[PBEsol+DMFT] NbPdCu4 in F-43m: largest lasting moment of a d shell in the paramagnet = 0.191 μB, largest instantaneous moment of a d shell = 1.819 μB, mass enhancement of the quasiparticles = 1.085
[PBEsol+DMFT] ZrNiSi in I4/mmm: largest lasting moment of a d shell in the paramagnet = 0.096 μB, largest instantaneous moment of a d shell = 1.014 μB, mass enhancement of the quasiparticles = 1.220
[PBEsol+DMFT] Hf2VIrO8 in Cmm2, same cell size and shape as Hf2NbIrO8: largest lasting moment of a d shell in the paramagnet = 0.122 μB, largest instantaneous moment of a d shell = 1.538 μB
[PBEsol+DMFT] BaMnWO6 in P312, +1% [11-20] uniaxial strain: largest lasting moment of a d shell in the paramagnet = 2.958 μB, largest instantaneous moment of a d shell = 3.160 μB
[PBEsol+DMFT] Hf3TiN3 in R3m: largest lasting moment of a d shell in the paramagnet = 0.060 μB, largest instantaneous moment of a d shell = 1.392 μB, mass enhancement of the quasiparticles = 1.019
[PBEsol+DMFT] VTiMo2Te8 in Pmm2: largest lasting moment of a d shell in the paramagnet = 0.594 μB, largest instantaneous moment of a d shell = 1.980 μB, mass enhancement of the quasiparticles = 1.324
[PBEsol+DMFT] CrNiAuPd in Pmmm: largest lasting moment of a d shell in the paramagnet = 4.143 μB, largest instantaneous moment of a d shell = 4.260 μB
[PBEsol+DMFT] MgScIrNi in F-43m: largest lasting moment of a d shell in the paramagnet = 0.071 μB, largest instantaneous moment of a d shell = 0.962 μB, mass enhancement of the quasiparticles = 1.194